r2SCAN run on (001) CuCo surface (space group P2/m, No. 10), 6.1 Å film finished: net magnetic moment μ = 0.89 μB per atom
r2SCAN run on Si₂GeSn (space group P3m1, No. 156), B_{Si} (next to 1 Si and 3 Sn), 1 in 18 (remark: doubtful: it includes the strain energy of another functional's geometry) finished: substitution energy = 0.37 eV
PBE+D3(BJ) run on AlGa₃In₄N₈ (space group Pm, No. 6), Cd_{Ga} (site 3 of 3), 1 in 6 (remark: doubtful) finished: net magnetic moment of the simulation cell (spin only) = 0.000 Bohr magnetons, largest atomic spin magnetic moment = 0.000 Bohr magnetons
r2SCAN run on TaNbC2 (space group P4/mmm), (110) surface, 8.9 Å film finished: WF = 3.49 eV